Relaxed structures from a DFT study of these cases:
- a Si vacancy with added 2 H near the interface of SiO2 on the polar faces of 4H-SiC
- a Si vacancy near the interface of SiO2 on the polar faces of 4H-SiC

They can include metastable forms and reference structures, such as a clean host or a free molecule. Learned potentials proposed many of the starting structures, and made any amorphous part.

A periodic cell (C91H10O63Si119, charge +2), relaxed in HSE06:
283
Lattice="11.0972 0 0 -0.4268 11.089 0 -0.8096 0.6209 25.9901" pbc="T T T"
C 4.038 4.615 0.509
C 3.126 7.596 0.586
C 7.951 1.021 0.743
C 4.917 1.621 0.66
C 0.951 5.278 0.727
C 6.131 6.843 0.692
C 8.257 9.009 0.702
C 10.838 0.092 0.769
C 1.876 2.359 0.772
C 10.004 3.026 0.797
C 7.019 3.869 0.781
C 9.166 6.045 0.806
C 0.163 8.267 0.807
C 5.288 9.798 0.78
C 2.303 10.54 0.765
Si 3.613 2.88 1.247
Si 2.731 5.831 1.171
Si 5.721 5.109 1.291
Si 7.833 7.299 1.344
Si 4.846 8.064 1.311
Si 1.876 8.796 1.338
Si 7.019 10.303 1.277
Si 1.448 0.639 1.389
Si 6.586 2.155 1.357
Si 0.596 3.556 1.392
Si 8.725 4.296 1.394
Si -0.242 6.562 1.44
Si 9.966 9.477 1.38
Si 4.021 11.024 1.366
Si 9.622 1.341 1.508
C 2.745 5.823 3.125
C 6.59 2.128 3.244
C 3.616 2.878 3.173
C 5.723 5.09 3.196
C 7.868 7.296 3.231
C 4.865 8.049 3.205
C 1.9 8.782 3.23
C 7.028 10.289 3.196
C 4.03 11.015 3.247
C 1.464 0.645 3.27
C 9.6 1.364 3.342
C 0.617 3.587 3.271
C 8.732 4.332 3.268
C -0.227 6.549 3.294
C 9.994 9.499 3.263
Si 5.308 3.366 3.844
Si 2.34 4.106 3.823
Si 7.434 5.571 3.849
Si 4.444 6.32 3.817
Si 1.495 7.051 3.847
Si 6.583 8.547 3.826
Si 6.168 0.406 3.863
Si 3.182 1.158 3.859
Si 0.209 1.872 3.925
Si 8.296 2.608 3.891
Si 10.443 4.821 3.891
Si 9.576 7.781 3.884
Si 3.602 9.284 3.861
Si 0.616 10.002 3.88
Si 8.722 10.725 3.9
C 2.352 4.107 5.739
C 7.45 5.571 5.747
C 4.462 6.322 5.728
C 1.504 7.052 5.747
C 6.595 8.541 5.734
C 6.176 0.392 5.76
C 3.189 1.152 5.766
C 0.206 1.874 5.803
C 8.303 2.604 5.774
C 5.321 3.359 5.751
C 10.451 4.825 5.774
C 9.592 7.783 5.773
C 3.615 9.281 5.762
C 0.628 10.005 5.782
C 8.73 10.728 5.785
Si 1.488 0.645 6.403
Si 9.585 1.368 6.384
Si 6.593 2.113 6.376
Si 3.621 2.872 6.385
Si 0.651 3.606 6.377
Si 8.736 4.332 6.363
Si 5.738 5.09 6.356
Si 2.775 5.825 6.38
Si -0.202 6.555 6.36
Si 7.872 7.303 6.351
Si 4.892 8.044 6.365
Si 1.919 8.775 6.388
Si 10.018 9.506 6.396
Si 7.022 10.252 6.393
Si 4.043 11.005 6.388
C 8.751 4.323 8.249
C -0.182 6.559 8.244
C 7.885 7.304 8.24
C 1.491 0.648 8.303
C 9.589 1.36 8.266
C 6.597 2.102 8.268
C 3.631 2.868 8.293
C 0.667 3.606 8.262
C 5.746 5.094 8.251
C 2.785 5.828 8.29
C 4.908 8.044 8.27
C 1.929 8.777 8.291
C 10.026 9.509 8.294
C 7.03 10.253 8.298
C 4.047 11.003 8.292
Si 10.066 3.071 8.838
Si 7.009 3.834 8.829
Si 9.197 6.077 8.79
Si 7.886 0.89 8.923
Si 4.898 1.633 8.938
Si 1.931 2.378 8.924
Si 4.055 4.591 8.917
Si 1.085 5.323 8.904
Si 6.184 6.815 8.88
Si 3.219 7.553 8.93
Si 0.222 8.279 8.896
Si 8.312 9.019 8.897
Si 5.32 9.766 8.919
Si 2.347 10.505 8.918
Si -0.649 11.24 8.909
C 9.218 6.068 10.643
C 10.092 3.048 10.706
C 7.01 3.83 10.689
C 1.938 2.386 10.842
C 4.073 4.602 10.837
C 1.104 5.317 10.828
C 6.208 6.822 10.807
C 0.225 8.272 10.799
C 8.312 9 10.827
C 5.319 9.778 10.819
C 2.342 10.514 10.815
C -0.654 11.241 10.818
C 7.89 0.889 10.854
C 4.899 1.641 10.875
C 3.247 7.568 10.856
Si 8.771 4.301 11.057
Si 7.939 7.238 11.263
Si 1.486 0.657 11.416
Si 0.64 3.594 11.448
Si 5.803 5.084 11.379
Si -0.202 6.528 11.36
Si 1.933 8.791 11.429
Si 10.034 9.51 11.388
Si 9.598 1.387 11.453
Si 6.619 2.148 11.454
Si 3.63 2.895 11.502
Si 2.818 5.848 11.469
Si 4.967 8.083 11.521
Si 7.007 10.24 11.466
Si 4.035 10.995 11.482
C 8.804 4.258 12.787
O 8.174 6.978 13.035
C 1.46 0.661 13.29
C 5.888 5.139 13.276
C -0.233 6.492 13.283
C 1.903 8.803 13.309
C 9.974 9.486 13.291
C 6.906 10.238 13.347
C 6.624 2.205 13.399
C 0.607 3.601 13.423
C 2.872 5.904 13.384
C 4.005 11.011 13.408
C 9.573 1.392 13.467
C 3.613 2.945 13.478
C 5.101 8.204 13.504
Si 7.698 5.325 13.717
Si 9.609 7.727 13.702
Si 10.252 4.748 13.812
Si 8.369 2.831 13.857
Si 1.475 7.082 13.895
Si 0.616 10.017 13.9
Si 8.631 10.702 13.918
Si 6.143 0.45 13.97
Si 3.161 1.165 13.961
Si 0.212 1.85 14.004
Si 5.378 3.456 13.986
Si 2.299 4.225 14.046
Si 4.681 6.421 13.954
C 6.386 8.948 14.129
Si 3.605 9.255 14.061
C 8.766 4.453 15.109
H 1.241 7.154 15.337
O 9.098 7.727 15.289
O 0.635 10.206 15.549
O 8.42 10.27 15.508
O 6.034 0.491 15.594
O 2.926 1.06 15.593
O 5.556 3.706 15.615
O 4.901 6.252 15.583
Si 7.51 8.896 15.563
O 0.352 1.633 15.709
O 1.999 4.53 15.656
O 3.307 9.01 15.678
H 9.169 6.959 15.869
Si 1.524 0.538 16.207
H 8.711 4.528 16.194
Si 5.213 4.987 16.547
H -0.584 1.813 17.034
Si 6.227 0.752 17.145
Si 2.405 5.207 17.077
O 2.413 6.822 17.09
Si 3.063 8.313 17.128
O 7.614 8.319 17.073
O 7.59 1.673 17.234
O 3.884 4.657 17.4
O 4.981 1.587 17.745
O 6.258 5.345 17.723
O 1.623 0.489 17.811
O 4.521 8.214 17.806
O 6.002 10.437 17.933
O 10.132 1.832 17.973
O 2.1 9.194 18.096
O 1.499 4.636 18.293
Si 8.498 2.245 18.398
O 8.6 3.834 18.485
H -0.29 2.165 18.624
O 8.797 6.493 18.611
Si 8.066 7.956 18.606
Si 5.475 9.11 18.736
Si 1.49 10.425 18.952
Si 4.558 2.278 19.15
O 2.982 2.634 19.207
Si 5.818 5.115 19.313
O 6.63 8.129 19.319
O 9.063 8.912 19.413
O 5.452 3.558 19.463
Si 8.61 5.135 19.487
Si 1.891 3.743 19.599
O 0.072 10.219 19.646
O 8.157 1.476 19.739
H 4.763 6.006 19.775
O 0.468 3.012 20.014
O 4.681 9.605 20.018
O 7.174 5.287 20.191
O 2.454 10.828 20.193
O 4.964 1.221 20.282
Si 9.956 9.666 20.535
O 9.754 4.835 20.573
Si 3.993 10.863 20.72
O 2.42 4.621 20.856
Si -0.536 3.579 21.222
O 9.077 10.862 21.192
Si 8.622 1.123 21.265
O 9.575 2.387 21.638
O 0.999 6.632 21.694
O -0.552 8.757 21.729
O 7.307 0.976 22.185
Si 1.637 5.221 22.16
O 4.472 10.76 22.25
O 0.415 4.144 22.4
Si 0.089 7.585 22.639
Si 5.606 11.565 23.1
O 9.931 6.709 23.185
O 2.483 5.501 23.501
O 5.236 1.612 23.879
O 1.065 8.028 23.866
O 8.83 4.419 24.118
O 4.038 3.69 24.215
O 3.876 8.137 24.243
O 9.738 1.996 24.305
O 5.04 5.971 24.307
O 6.63 8.242 24.283
O 2.381 10.114 24.339
O 8.698 10.349 24.34
O 6.166 10.653 24.282
O -0.013 11.218 24.337
O 2.614 1.563 24.374
Si 9.568 5.843 24.493
Si 3.639 5.167 24.613
Si 2.375 8.545 24.706
Si 4.049 2.207 24.774
Si 5.273 7.498 24.813
Si 7.296 9.654 24.839
Si 1.485 11.306 24.916
Si 9.62 11.6 24.898
Si 8.792 3.085 25.067
O -0.107 5.683 25.297
O 7.45 2.104 25.359
O 8.523 6.731 25.36
H 0.99 2.987 25.668
H 6.243 4.476 25.677
H -0.667 8.841 25.703
H 4.446 10.438 25.678

A periodic cell (C91H10O63Si119), relaxed in HSE06:
283
Lattice="11.0972 0 0 -0.4268 11.089 0 -0.8096 0.6209 25.9901" pbc="T T T"
C 4.058 4.63 0.508
C 3.17 7.62 0.639
C 7.963 1.042 0.735
C 4.933 1.629 0.65
C 0.968 5.295 0.726
C 6.155 6.858 0.708
C 8.272 9.026 0.705
C 10.849 0.108 0.772
C 1.885 2.375 0.764
C 10.012 3.047 0.796
C 7.03 3.885 0.783
C 9.182 6.062 0.809
C 0.181 8.284 0.809
C 5.304 9.812 0.784
C 2.317 10.555 0.764
Si 3.626 2.892 1.235
Si 2.75 5.846 1.175
Si 5.734 5.124 1.297
Si 4.876 8.081 1.338
Si 1.893 8.813 1.349
Si 7.033 10.322 1.274
Si 1.458 0.656 1.384
Si 6.595 2.17 1.355
Si 0.605 3.573 1.389
Si 8.735 4.314 1.395
Si -0.228 6.578 1.439
Si 7.852 7.316 1.352
Si 9.979 9.494 1.38
Si 4.033 11.038 1.363
Si 9.631 1.359 1.502
C 2.746 5.835 3.124
C 6.59 2.143 3.237
C 3.617 2.89 3.16
C 5.724 5.104 3.195
C 7.872 7.312 3.233
C 4.874 8.065 3.218
C 1.901 8.798 3.233
C 7.03 10.305 3.191
C 4.031 11.029 3.24
C 1.465 0.66 3.261
C 9.598 1.38 3.334
C 0.615 3.601 3.264
C 8.732 4.349 3.264
C -0.226 6.564 3.29
C 9.995 9.513 3.259
Si 5.305 3.379 3.84
Si 2.337 4.117 3.818
Si 4.443 6.333 3.82
Si 1.493 7.064 3.849
Si 6.588 8.564 3.833
Si 6.167 0.421 3.859
Si 3.18 1.171 3.854
Si 0.207 1.887 3.919
Si 8.294 2.625 3.889
Si 10.441 4.836 3.89
Si 7.433 5.587 3.852
Si 9.577 7.796 3.886
Si 3.602 9.3 3.863
Si 0.613 10.018 3.878
Si 8.721 10.742 3.897
C 6.163 0.407 5.748
C 5.306 3.371 5.737
C 2.337 4.114 5.726
C 7.436 5.586 5.741
C 4.447 6.333 5.72
C 1.488 7.064 5.741
C 6.584 8.556 5.73
C 3.177 1.164 5.754
C 0.195 1.887 5.79
C 8.291 2.622 5.766
C 10.437 4.839 5.766
C 9.579 7.797 5.766
C 3.6 9.295 5.754
C 0.613 10.021 5.769
C 8.717 10.744 5.774
Si 1.474 0.658 6.399
Si 9.573 1.385 6.378
Si 6.578 2.128 6.369
Si 3.606 2.883 6.38
Si 0.635 3.618 6.375
Si 8.722 4.351 6.367
Si 5.722 5.101 6.352
Si 2.756 5.832 6.372
Si -0.222 6.568 6.365
Si 7.858 7.318 6.356
Si 4.877 8.057 6.361
Si 1.898 8.79 6.38
Si 10.003 9.521 6.394
Si 7.009 10.267 6.389
Si 4.029 11.017 6.382
C 9.571 1.379 8.247
C 6.571 2.117 8.248
C 8.725 4.345 8.242
C 5.718 5.102 8.232
C -0.219 6.571 8.239
C 7.855 7.321 8.229
C 1.469 0.659 8.287
C 3.605 2.875 8.277
C 0.638 3.617 8.25
C 2.749 5.828 8.265
C 4.875 8.054 8.253
C 1.893 8.79 8.267
C 10 9.524 8.277
C 7.006 10.27 8.277
C 4.023 11.013 8.275
Si 10.035 3.092 8.841
Si 6.984 3.848 8.825
Si 9.156 6.102 8.818
Si 7.867 0.911 8.9
Si 4.874 1.642 8.931
Si 1.902 2.39 8.918
Si 4.025 4.598 8.907
Si 1.045 5.334 8.903
Si 6.156 6.821 8.876
Si 3.171 7.554 8.893
Si 0.186 8.29 8.896
Si 8.286 9.033 8.898
Si 5.297 9.777 8.904
Si 2.322 10.512 8.908
Si -0.674 11.253 8.904
C 10.049 3.073 10.699
C 6.975 3.838 10.673
C 9.155 6.103 10.664
C 7.87 0.92 10.802
C 1.899 2.395 10.822
C 4.028 4.598 10.812
C 1.043 5.327 10.812
C 6.154 6.821 10.769
C 3.162 7.553 10.784
C 0.177 8.282 10.786
C 8.278 9.028 10.795
C 5.292 9.778 10.802
C 2.316 10.513 10.796
C -0.681 11.256 10.796
C 4.87 1.641 10.858
Si 8.727 4.334 11.081
Si 1.459 0.661 11.401
Si 6.596 2.155 11.438
Si 0.596 3.606 11.449
Si 5.762 5.084 11.372
Si 2.755 5.833 11.441
Si -0.267 6.545 11.393
Si 7.871 7.276 11.382
Si 4.876 8.052 11.411
Si 1.88 8.787 11.409
Si 9.994 9.525 11.397
Si 6.999 10.268 11.41
Si 9.576 1.407 11.45
Si 3.591 2.891 11.49
Si 4.011 10.989 11.471
C 8.747 4.29 12.803
C 7.029 10.488 13.247
C 1.459 0.663 13.259
C 5.816 5.071 13.25
C 2.779 5.843 13.348
C -0.285 6.509 13.295
C 7.949 7.167 13.265
C 4.689 8.004 13.268
C 1.844 8.79 13.286
C 9.991 9.53 13.27
C 9.58 1.424 13.434
C 6.604 2.185 13.366
C 0.561 3.608 13.404
C 3.998 10.98 13.397
C 3.57 2.913 13.454
H 7.164 7.812 13.674
Si 10.191 4.765 13.835
Si 7.646 5.377 13.774
Si 8.354 2.845 13.866
Si 5.335 3.414 13.941
Si 4.565 6.287 13.903
Si 1.417 7.057 13.887
Si 9.589 7.784 13.856
Si 0.59 10.034 13.879
Si 8.716 10.74 13.944
Si 6.129 0.451 13.972
Si 3.141 1.14 13.954
Si 0.216 1.859 13.987
Si 2.238 4.186 14.033
Si 3.521 9.229 14.023
C 8.718 4.363 15.121
H 1.267 7.13 15.337
O 4.857 6.189 15.534
O 9.549 7.904 15.487
O 0.645 10.205 15.525
O 6.048 0.488 15.586
O 2.937 1.014 15.584
O 0.418 1.648 15.649
O 5.506 3.632 15.571
O 3.33 8.96 15.643
O 8.681 10.446 15.565
O 1.996 4.494 15.651
O 7.03 8.517 16.033
Si 1.515 0.532 16.215
H 8.699 4.405 16.206
Si 8.581 8.97 16.236
H 6.725 7.649 16.3
Si 5.195 4.916 16.497
Si 6.215 0.825 17.14
H 10.399 1.799 17.074
Si 2.413 5.155 17.08
O 2.495 6.768 17.075
Si 3.112 8.271 17.107
O 7.449 1.847 17.323
O 3.891 4.583 17.382
O 6.28 5.3 17.63
O 4.88 1.548 17.721
O 4.583 8.242 17.774
O 9.032 8.983 17.775
O 1.216 11.48 17.816
O 10.018 1.583 17.934
O 6.066 10.512 17.899
O 2.107 9.099 18.069
O 1.522 4.623 18.319
Si 8.614 2.197 18.386
O 8.728 3.817 18.529
Si 5.627 9.136 18.62
O 8.983 6.514 18.734
Si 1.497 10.32 18.941
Si 8.489 8.043 18.97
O 6.874 8.172 18.974
Si 4.55 2.26 19.139
Si 5.878 5.08 19.232
O 2.987 2.633 19.286
O 5.466 3.537 19.427
Si 8.702 5.111 19.502
Si 1.886 3.747 19.647
H 4.837 6.002 19.675
O 0.107 10.02 19.697
O 8.194 1.486 19.778
O 4.907 9.567 19.989
O 7.215 5.281 20.118
O 2.548 10.674 20.14
O 0.523 3.055 20.178
O 4.985 1.184 20.253
O 9.08 8.599 20.349
Si 4.095 10.785 20.649
O 9.774 4.885 20.679
O 2.44 4.693 20.868
Si -0.97 9.714 20.861
Si 8.692 1.189 21.28
Si -0.51 3.629 21.298
O 9.277 11.011 21.318
O 9.553 2.486 21.739
O 1.057 6.721 21.77
O -0.208 9.05 22.125
O 7.369 0.956 22.205
Si 1.664 5.271 22.175
O 4.539 10.71 22.204
O 0.429 4.237 22.489
Si 0.202 7.646 22.785
Si 5.642 11.546 23.061
O 9.976 6.8 23.225
O 2.548 5.516 23.506
O 5.237 1.581 23.84
O 8.836 4.459 24.119
O 1.149 7.903 24.075
O 4.104 3.698 24.232
O 9.757 2.029 24.333
O 5.082 5.99 24.324
O 3.936 8.18 24.285
O 6.674 8.249 24.297
O 2.378 10.107 24.344
O 6.174 10.657 24.287
O 0.001 11.252 24.347
O 2.636 1.571 24.373
O 8.715 10.373 24.353
Si 9.592 5.876 24.487
Si 3.682 5.176 24.613
Si 4.083 2.202 24.756
Si 5.319 7.512 24.834
Si 2.444 8.558 24.784
Si 7.315 9.675 24.842
Si 1.501 11.317 24.913
Si 9.633 11.627 24.902
Si 8.798 3.12 25.063
O -0.1 5.661 25.307
O 7.449 2.141 25.35
O 8.55 6.757 25.368
H 0.993 3.004 25.66
H 6.252 4.493 25.679
H -0.648 8.86 25.705
H 4.465 10.442 25.682

A periodic cell (C91H10O63Si119, net moment 2 μB), relaxed in HSE06:
283
Lattice="11.0972 0 0 -0.4268 11.089 0 -0.8096 0.6209 25.9901" pbc="T T T"
C 4.058 4.63 0.507
C 4.934 1.629 0.65
C 3.169 7.621 0.638
C 7.962 1.043 0.735
C 0.968 5.295 0.726
C 6.154 6.859 0.708
C 8.271 9.027 0.705
C 10.849 0.109 0.772
C 1.885 2.376 0.764
C 10.012 3.047 0.796
C 7.03 3.885 0.783
C 9.182 6.063 0.809
C 0.181 8.285 0.809
C 5.304 9.812 0.784
C 2.317 10.556 0.764
Si 3.626 2.892 1.235
Si 2.75 5.847 1.175
Si 5.734 5.125 1.297
Si 4.875 8.082 1.338
Si 1.893 8.814 1.348
Si 7.032 10.322 1.274
Si 1.458 0.657 1.385
Si 6.595 2.171 1.355
Si 0.605 3.574 1.389
Si 8.735 4.314 1.395
Si -0.228 6.579 1.439
Si 7.852 7.317 1.352
Si 9.979 9.495 1.38
Si 4.033 11.038 1.363
Si 9.631 1.36 1.502
C 2.746 5.835 3.124
C 6.59 2.144 3.237
C 3.617 2.891 3.16
C 5.723 5.105 3.195
C 7.872 7.313 3.233
C 4.874 8.066 3.218
C 1.9 8.799 3.233
C 7.03 10.306 3.191
C 4.031 11.03 3.24
C 1.465 0.661 3.261
C 9.598 1.381 3.334
C 0.615 3.602 3.264
C 8.731 4.35 3.264
C -0.226 6.564 3.29
C 9.995 9.514 3.259
Si 5.305 3.38 3.84
Si 2.337 4.118 3.818
Si 4.443 6.334 3.82
Si 1.493 7.065 3.848
Si 6.588 8.565 3.833
Si 6.166 0.422 3.859
Si 3.18 1.172 3.854
Si 0.207 1.888 3.92
Si 8.294 2.626 3.889
Si 10.441 4.836 3.89
Si 7.433 5.588 3.852
Si 9.577 7.797 3.886
Si 3.602 9.301 3.863
Si 0.613 10.019 3.878
Si 8.721 10.743 3.897
C 6.163 0.408 5.749
C 5.306 3.372 5.738
C 2.337 4.115 5.726
C 7.436 5.587 5.741
C 4.447 6.335 5.721
C 1.488 7.065 5.74
C 6.584 8.557 5.73
C 3.177 1.165 5.754
C 0.195 1.888 5.791
C 8.29 2.622 5.766
C 10.437 4.84 5.766
C 9.578 7.799 5.766
C 3.6 9.296 5.754
C 0.613 10.022 5.769
C 8.717 10.745 5.775
Si 1.474 0.659 6.399
Si 9.572 1.385 6.38
Si 6.578 2.129 6.37
Si 3.606 2.884 6.38
Si 0.634 3.619 6.375
Si 8.721 4.351 6.365
Si 5.722 5.102 6.352
Si 2.755 5.833 6.372
Si -0.221 6.57 6.364
Si 7.858 7.319 6.355
Si 4.877 8.059 6.362
Si 1.898 8.791 6.38
Si 10.002 9.523 6.395
Si 7.008 10.269 6.39
Si 4.029 11.018 6.383
C 9.569 1.38 8.249
C 8.724 4.345 8.24
C 5.717 5.103 8.232
C -0.218 6.573 8.237
C 7.854 7.323 8.229
C 1.469 0.661 8.287
C 6.572 2.118 8.25
C 3.605 2.877 8.277
C 0.637 3.618 8.251
C 2.749 5.829 8.265
C 4.875 8.056 8.254
C 1.893 8.791 8.266
C 10 9.525 8.277
C 7.005 10.272 8.278
C 4.024 11.014 8.276
Si 10.034 3.093 8.841
Si 6.984 3.85 8.824
Si 9.157 6.103 8.812
Si 7.866 0.911 8.906
Si 4.873 1.643 8.931
Si 1.901 2.391 8.918
Si 4.025 4.599 8.906
Si 1.044 5.336 8.903
Si 6.155 6.822 8.874
Si 3.17 7.555 8.892
Si 0.186 8.291 8.895
Si 8.285 9.037 8.899
Si 5.298 9.778 8.908
Si 2.322 10.514 8.908
Si -0.674 11.255 8.904
C 10.047 3.076 10.7
C 6.975 3.841 10.673
C 9.157 6.103 10.656
C 7.869 0.917 10.81
C 1.899 2.397 10.822
C 4.029 4.599 10.812
C 1.042 5.329 10.811
C 6.151 6.822 10.768
C 3.16 7.554 10.783
C 0.176 8.283 10.785
C 8.277 9.035 10.796
C 5.295 9.78 10.807
C 2.316 10.514 10.796
C -0.681 11.258 10.795
C 4.869 1.642 10.857
Si 8.726 4.339 11.08
Si 1.459 0.663 11.401
Si 6.596 2.158 11.437
Si 0.596 3.608 11.45
Si 5.762 5.085 11.372
Si 2.755 5.834 11.441
Si -0.267 6.546 11.393
Si 7.866 7.285 11.371
Si 4.872 8.053 11.411
Si 1.879 8.789 11.408
Si 9.994 9.526 11.396
Si 7.002 10.278 11.428
Si 9.576 1.409 11.45
Si 3.591 2.892 11.49
Si 4.011 10.99 11.471
C 8.75 4.285 12.803
C 8.051 7.084 13.214
C 1.461 0.665 13.258
C 5.815 5.068 13.25
C 2.78 5.839 13.348
C -0.277 6.508 13.296
C 4.676 7.995 13.265
C 1.842 8.792 13.284
C 9.991 9.54 13.269
C 7.004 10.362 13.3
C 9.578 1.421 13.432
C 6.607 2.182 13.363
C 0.559 3.607 13.405
C 4.005 10.981 13.396
C 3.572 2.912 13.453
H 6.747 9.364 13.685
Si 10.191 4.767 13.835
Si 7.636 5.366 13.787
Si 8.355 2.84 13.865
Si 5.337 3.408 13.94
Si 4.566 6.284 13.905
Si 1.425 7.058 13.888
Si 9.604 7.799 13.864
Si 0.59 10.038 13.878
Si 8.705 10.747 13.939
Si 6.148 0.453 13.96
Si 3.145 1.139 13.954
Si 0.213 1.858 13.987
Si 2.238 4.184 14.034
Si 3.519 9.23 14.021
C 8.716 4.358 15.122
H 1.273 7.131 15.337
O 4.858 6.186 15.534
O 9.564 7.912 15.492
O 0.648 10.206 15.524
O 6.056 0.494 15.577
O 2.938 1.016 15.584
O 0.418 1.648 15.649
O 5.51 3.63 15.57
O 3.329 8.959 15.642
O 8.687 10.454 15.564
O 1.996 4.493 15.651
O 7.04 8.512 16.003
Si 1.517 0.533 16.214
H 8.696 4.397 16.207
H 6.739 7.636 16.25
Si 8.585 8.977 16.231
Si 5.197 4.913 16.497
Si 6.218 0.823 17.133
H 10.399 1.794 17.07
Si 2.414 5.152 17.079
O 2.496 6.766 17.075
Si 3.111 8.269 17.105
O 7.452 1.845 17.321
O 3.892 4.58 17.381
O 6.282 5.298 17.628
O 4.883 1.543 17.718
O 4.583 8.24 17.77
O 9.024 8.987 17.772
O 1.217 11.48 17.815
O 10.019 1.582 17.932
O 6.07 10.506 17.886
O 2.107 9.097 18.067
O 1.523 4.622 18.319
Si 8.617 2.195 18.384
O 8.731 3.816 18.525
Si 5.628 9.134 18.613
O 8.985 6.514 18.73
Si 1.498 10.319 18.939
Si 8.487 8.042 18.965
O 6.872 8.167 18.969
Si 4.553 2.258 19.136
Si 5.882 5.077 19.23
O 2.99 2.632 19.284
O 5.47 3.534 19.423
Si 8.705 5.11 19.498
Si 1.889 3.745 19.646
H 4.84 5.999 19.674
O 0.107 10.018 19.695
O 8.195 1.486 19.777
O 4.911 9.569 19.982
O 7.219 5.279 20.116
O 2.55 10.672 20.138
O 0.527 3.051 20.177
O 4.986 1.184 20.252
O 9.078 8.6 20.344
Si 4.096 10.784 20.646
O 9.778 4.884 20.674
O 2.442 4.691 20.868
Si -0.971 9.713 20.858
Si 8.693 1.188 21.278
Si -0.507 3.628 21.296
O 9.277 11.01 21.316
O 9.554 2.486 21.736
O 1.058 6.72 21.769
O -0.21 9.047 22.123
O 7.369 0.956 22.203
Si 1.665 5.27 22.174
O 4.542 10.707 22.201
O 0.43 4.235 22.488
Si 0.202 7.645 22.783
Si 5.642 11.545 23.059
O 9.976 6.799 23.224
O 2.548 5.514 23.506
O 5.236 1.58 23.837
O 8.836 4.459 24.119
O 1.149 7.903 24.073
O 4.107 3.699 24.233
O 9.756 2.029 24.333
O 5.082 5.991 24.324
O 3.936 8.181 24.285
O 6.674 8.249 24.297
O 2.378 10.108 24.344
O 6.175 10.658 24.286
O 0.001 11.253 24.346
O 2.636 1.572 24.372
O 8.715 10.373 24.353
Si 9.591 5.876 24.486
Si 3.683 5.175 24.613
Si 4.084 2.202 24.755
Si 5.319 7.513 24.834
Si 2.443 8.559 24.783
Si 7.315 9.675 24.841
Si 1.501 11.318 24.913
Si 9.633 11.627 24.902
Si 8.797 3.12 25.063
O -0.1 5.661 25.307
O 7.448 2.142 25.351
O 8.55 6.757 25.367
H 0.993 3.005 25.66
H 6.251 4.494 25.679
H -0.649 8.861 25.705
H 4.465 10.442 25.681
